Cd3Zn2Se5 (Imm2)
functional: SG4
cell volume per atom: 25.7 Å^3/atom

BeMgGe2P4 (I-4)
functional: DFT-PBEsol
formation energy: -0.25 eV atom⁻¹

C3H9ClSi (#11), +3% biaxial strain in the (100) plane
functional: HSE06+D3
remark: doubtful
hole conductivity effective mass (directional harmonic mean): 2.496 mₑ

hexagonal diamond elemental silicon, +2.25% shear strain between [11-20] and [0001]
functional: Stillinger-Weber (force field)
E_strain: 1.386 meV atom⁻¹
σ_shear: 0.985 GPa

Cd1 Cu2 O4 (#88), +3% biaxial strain in the (001) plane, other dimensions held
functional: hybrid DFT (HSE06)
avg. NN distance r_NN: 1.922 Å
smallest first-neighbour distance of copper: 1.840 Å
maximum first-shell bond length around copper: 1.841 Å

CaLaCd (I4mm)
functional: vdW-DF-cx
remark: without LO-TO splitting
highest phonon wavenumber at q = 0 (without LO–TO splitting): 154 cm^-1

Ge4 Lu2 Mn1 Ni3 (#115)
functional: WC
calculated VBM–CBM gap: 0.00 eV

Ag5 Al2 (#139), at 2.5 GPa
functional: OFR2
electronic DOS in a window of about ±0.2 eV centered on the Fermi energy: 0.230 states/eV per atom

Al1 In4 P4 Sb1 (#44), at 4 GPa
functional: DFT-PBEsol
cell volume per atom: 24.5 Å^3/atom

ordered Ti0.5Zr0.5O2 (#12), +3% uniaxial strain along [001]
functional: rigid-ion Morse (force field)
E_strain: 6.471 meV atom⁻¹
stress along the uniaxial loading direction (positive for tension): 4.895 GPa

Co1 Pd5 (#189), spins 120° spiral
functional: DFT (LDA)
magnetization M: 0.00 Bohr magnetons per atom

UCoGa5 (P4/mmm), +3% uniaxial strain along [001]
functional: DFT (r2SCAN)
electronic DOS in a window of about ±0.2 eV centered on the Fermi energy: 0.533 states/eV per atom
E_strain: 8.000 meV atom⁻¹
stress along the uniaxial loading direction (positive for tension): 5.044 GPa

N (elemental nitrogen) (#71), at 1.5 GPa
functional: r²SCAN+D3(BJ)
remark: doubtful
hole conductivity effective mass (directional harmonic mean): 4.059 mₑ

As1 B4 Ga1 Sb4 (#8), -2.4% biaxial strain in the (001) plane
functional: DFT-PBEsol
cell volume per atom: 18.2 Å^3/atom

Al4 Ru1 Ti3 (#123)
functional: MACE-MPA-0 (machine-learned potential)
B_0: 149 GPa

Cu1 Lu1 O2 (#194)
functional: hybrid DFT (HSE06)
calculated VBM–CBM gap: 3.97 eV

WTi2Si3 (Amm2)
functional: DFT-PBEsol
cell volume per atom: 14.1 Å^3/atom

Ir1 Ti1 (#51)
functional: SCAN
formation energy: -1.08 eV atom⁻¹

F3 Fe1 H6 O3 (#160)
functional: DFT (r2SCAN)
remark: not the ground state
magnetization M: 0.38 Bohr magnetons per atom

Cs1 Cu1 Rb4 Sb2 (#166), +0.75% shear strain between [0001] and [1-100]
functional: hybrid DFT (HSE06)
calculated VBM–CBM gap: 1.33 eV

Ag1 O2 Rb5 Te1 (#123)
functional: MACE-MPA-0 (machine-learned potential)
B_0: 20 GPa

In3 Ti2 (#83)
functional: DFT (r2SCAN)
C33: 147.4 GPa
C44: 70.04 GPa
ν_H: 0.262
longitudinal sound speed in the polycrystalline material: 4.780 km s⁻¹
aggregate shear-wave velocity V_S: 2.716 km s⁻¹
θ_D from the mean sound velocity: 332.6 K

Br1 Cl3 Cs2 Yb1 (#67)
functional: MACE-MPA-0 (machine-learned potential)
G_VRH: 8.00 GPa
E_VRH: 20.49 GPa
highest Γ-point phonon frequency of the simulation cell: 236.9 cm^-1
relative energy vs. Immm ordering: -2.475 meV atom⁻¹
ν_H: 0.280
longitudinal sound speed in the polycrystalline material: 2.622 km s⁻¹

As3 Ba1 (#14)
functional: DFT-PBEsol
strong-absorption onset (α = 10 μm⁻¹): 1.299 eV
optical reflectance for 589 nm light: 45.32 %
n at 589 nm: 4.022
imaginary part of the refractive index at 589 nm: 2.050
n at 193 nm: 1.113
imaginary part of the refractive index at 193 nm: 2.298